Computed values

PdPt2S3 (space group P42/mmc) by HSEsol -> calculated direct gap E_g^dir 1.42 eV, density 9.01 g/cm³, energy relative to competing phases 1 meV per atom
ZnFe₂TcO₆ (space group R3) by r2SCAN -> noncollinear (NCL) energy gain ΔE vs. the lowest collinear (CL) state 0.0 meV per magnetic atom, energy gain of noncollinear order at fixed geometry 0.0 meV per magnetic atom, energy gain of noncoplanar order over the lowest coplanar or collinear state 0.0 meV per magnetic atom, energy gain of the lowest magnetic state found (collinear or noncollinear) over the trial's own order 0.0 meV per magnetic atom, resultant moment per magnetic site with spin orientations relaxed 1.00 μ_B, magnetization allowing for noncollinear spins 0.34 T
LuIrGe (space group Pnma) by r2SCAN -> E_form -1.0 eV atom⁻¹
RbEu(CO₃)₂ (space group R3̄) by PBEsol -> PBEsol band gap excluding f states (at the Hubbard-I valence) 4.0 eV
Mn₆Pt₉Ga₄ (space group P4/mmm) by r2SCAN -> E_form -0.7 eV atom⁻¹
CuInS₂ (space group Pna2₁) by r2SCAN -> energy released on O₂ uptake 3.87 eV per molecule, first-step O₂ uptake by mass 14.8 %
CaRu2Be2 (space group I4/mmm) by r2SCAN -> E_form 0.0 eV atom⁻¹
Ba2HgAs2 (space group Ibam) by r²SCAN+rVV10 -> shear modulus μ 17 GPa, E 45 GPa
FeAlO₃ (space group R3̄) by r²SCAN+U -> E_form -2.5 eV atom⁻¹
LiZrNF₂ (space group P3m1) by rev-vdW-DF2 -> cell volume per atom 12 Å^3/atom
Li₂SrGeO₄ (space group Ama2) by the Bethe-Salpeter equation (on r²SCAN's bands) -> lowest singlet exciton binding energy from the Bethe–Salpeter equation 0.701 eV, energy of the first bright exciton relative to the lowest singlet exciton 0.000 meV, total oscillator strength density of the lowest-lying bright exciton 1.25 per nm³, polarization-maximized oscillator strength of the lowest bright excitonic transition 3.8 per nm³, singlet–triplet energy gap ΔE_ST 273.8 meV
β-P₄S₅ by HSE06 -> calculated direct gap E_g^dir 3.17 eV
Ca₂BeN₂ (space group Ibam) by DD-RSH-CAM -> calculated bandgap difference (lowest direct − fundamental, DD-RSH-CAM) 0.00 eV
ZrAl (space group P6mm) by r2SCAN (remark: the magnetic order is undecided) -> largest atomic magnetic moment 0.10 μ_B, spontaneous magnetization 0.00 T, abs(P(E_F)) 2 %, ferromagnetic stabilization energy relative to the lowest competing magnetic order 1 meV per magnetic atom
LuOCl (space group P4/nmm) by HSE06 -> calculated direct gap E_g^dir 6.28 eV
KCuFeSe₂ (space group Cccm) by r²SCAN+rVV10 -> largest atomic magnetic moment 3.27 μ_B, spontaneous magnetization 0.00 T, ferromagnetic stabilization energy relative to the lowest competing magnetic order -28 meV per magnetic atom